{"compound": "Ba4Se2BrCl3", "space_group": "Cm", "system": "on the lattice of Sr4Se2BrCl3", "method": "PBEsol", "total (electronic + ionic) dielectric constant": 8.5}
{"compound": "In2NaKI4", "space_group": "P2/m, No. 10", "method": "PBEsol", "average electron effective mass [m_e]": 0.35}